DFT results

crystal	system	method	remark	electronic part (gas phase) of the Gibbs activation barrier at 25 °C [kJ/mol]	solvation contribution to the Gibbs free energy of activation (implicit solvent, 25 °C) [kJ/mol]	ΔZPE term of the free-energy barrier ΔG‡ at 25 °C [kJ/mol]	thermal enthalpy term ΔH‡_therm of the Gibbs energy of activation at 25 °C [kJ/mol]	ΔG‡ − ΔH‡ at 25 °C (entropic term, −TΔS‡) [kJ/mol]
the aqueous cleavage of the Si-C bond of SiF3-CH2OH (a cluster model of a low-k film, as made or after a plasma) by HF	3 further explicit waters, etchant at 1 mol/L, associative path	ωB97M-V/SMD//B3LYP-D4	this method missed its lab check	120.3	22.6	-13.4	-0.2	-2.1
Si–N bond-breaking reaction between H2PO4⁻ and a cluster mimicking silicon nitride (Si(NH2)F2-NHSiH3) under aqueous conditions	3 added explicit waters, c(etchant) = 1 mol/L, along the associative path	ωB97M-V/SMD//B3LYP-D4	this method missed its lab check; probably overstates the barrier, as another protonated group would leave first; ωB97M-V's Si-N barriers are far below those from measured etch rates	37.3	-3.9	-1.9	-1.5	3.3